First-principles data

r2SCAN predicts that CsCl-type nickel beryllide has a Ni 3d partial density of states at the Fermi level per eV per Ni atom of 0.75.
r2SCAN predicts that MgSc2S3 in P-3m1 has a Sc 3d partial density of states at the Fermi level per eV per Sc atom of 0.92 and a S 3p partial density of states at the Fermi level per eV per S atom of 0.031.
r2SCAN predicts that Hf4TiZn3 in P4/mmm has a Hf 5d partial density of states at the Fermi level per eV per Hf atom of 0.80, a Ti 3d partial density of states at the Fermi level per eV per Ti atom of 1.03 and a Zn 3d partial density of states at the Fermi level per eV per Zn atom of 0.013.
r2SCAN predicts that Zr3Ag2 in I4/mmm has a Zr 4d partial density of states at the Fermi level per eV per Zr atom of 1.11 and an Ag 4d partial density of states at the Fermi level per eV per Ag atom of 0.041.